Simulation summary

r²SCAN predicts that 8H-ZnS [P6₃mc, #186] (300 K) has a 50% quantile of the κL-weighted phonon frequency distribution of 48 cm⁻¹ and a 90% quantile of the κL-weighted phonon frequency distribution of 106 cm⁻¹.

r2SCAN+SOC predicts that holes in MgAl2SiN4 [I-42m] has a S at carrier concentration 1e+18 cm⁻³ and T = 900 K of 874 μV K⁻¹, a S at carrier concentration 1e+19 cm⁻³ and T = 900 K of 676 μV K⁻¹, a S at carrier concentration 1e+20 cm⁻³ and T = 900 K of 477 μV K⁻¹ and a S at carrier concentration 1e+21 cm⁻³ and T = 900 K of 280 μV K⁻¹.

HSE06+SOC predicts that hole transport in CaAu₂(SO₄)₄ [C2/m, #12] (remark: The holes are so heavy that they may hop rather than move in bands, which the calculation assumes) has a peak relaxation-time-normalized power factor at 300 K of 4.6 ×10¹⁰ W/(m K² s), a peak relaxation-time-normalized power factor at 600 K of 4.2 ×10¹⁰ W/(m K² s) and a peak relaxation-time-normalized power factor at 900 K of 3.9 ×10¹⁰ W/(m K² s).

r2SCAN+SOC gives holes in Cu2Al2TeSe3 [C2] a S at carrier concentration 1e+18 cm⁻³ and T = 300 K of 476 μV K⁻¹, a S at carrier concentration 1e+19 cm⁻³ and T = 300 K of 287 μV K⁻¹, a S at carrier concentration 1e+20 cm⁻³ and T = 300 K of 148 μV K⁻¹ and a S at carrier concentration 1e+21 cm⁻³ and T = 300 K of 79 μV K⁻¹.